Calculated properties

InGeTaS$_{5}$ in #2, (102) surface plane, outermost layer GeS$_{2}$, subsurface S by DFT-r2SCAN → surface energy 0.16 J/m2
Bi$_{2}$O$_{2}$(SeO$_{4}$) in #68, (110) surface plane, outermost layer O, subsurface Bi by DFT-r2SCAN → surface energy 0.26 J/m2
AgCd$_{2}$GaTe$_{4}$ in #121, (001) surface plane, outermost layer half a layer of Cd, subsurface 2 Te by r²SCAN+rVV10 → surface energy 0.45 J/m2
SbPO4 in P21/m, (001) surface, ending in Sb over 2 O by r²SCAN+rVV10 → surface energy 0.29 J/m2
Sr2CuGaO3S in P4/nmm, (100) surface, ending in Sr2CuGaO3S over Sr2CuGaO3S by DFT-r2SCAN → surface energy 1.00 J/m2
FeCrO$_{3}$ in #148, (01$\bar{1}$2) surface plane, outermost layer 2 O, subsurface Fe by r²SCAN+U → surface energy 1.48 J/m2
LiSi$_{2}$B in #137, (101) surface plane, outermost layer Li, subsurface 2 Si by DFT-r2SCAN → surface energy 1.54 J/m2
C$_{9}$H$_{9}$ClCuN$_{5}$ in #2, (011) surface plane, outermost layer H, subsurface half a layer of H and C by r²SCAN+rVV10 → surface energy 0.13 J/m2
ZrAs in Fm-3m, (100) surface, ending in ZrAs over ZrAs by DFT-r2SCAN → surface energy 0.66 J/m2
rutile TiO2 in P42/mnm, (100) surface, ending in O over Ti by DFT-r2SCAN → surface energy 0.94 J/m2; vs observed: TiO2 (rutile, P42/mnm): mean surface energy = 2.2 J/m² (surface enthalpy)
NiPt$_{4}$ in #87, (101) surface plane, outermost layer half a layer of Ni, subsurface Pt by DFT-r2SCAN → surface energy 1.94 J/m2
SrP$_{3}$ in #12, (20$\bar{3}$) surface plane, outermost layer SrP$_{5}$, subsurface SrP by DFT-r2SCAN → surface energy 0.77 J/m2
C$_{2}$H$_{10}$Ga$_{2}$Ge$_{4}$N$_{2}$O$_{12}$ in #2, ($\bar{1}$11) surface plane, outermost layer Ga, subsurface O by r²SCAN+rVV10 → surface energy 0.85 J/m2
BaYCuS$_{3}$ in #63, (100) surface plane, outermost layer BaYCuS$_{3}$, subsurface BaYCuS$_{3}$ by DFT-r2SCAN → surface energy 0.91 J/m2
melilite-type Pr$_{2}$Be$_{2}$GeO$_{7}$, (201) surface plane, outermost layer 2 O, subsurface O by DFT-r2SCAN → surface energy 1.22 J/m2
SrGe$_{4}$O$_{9}$ in #150, (10$\bar{1}$0) surface plane, outermost layer GeO (out of GeO$_{2}$), subsurface O (out of GeO$_{2}$) and O by DFT-r2SCAN → surface energy 1.15 J/m2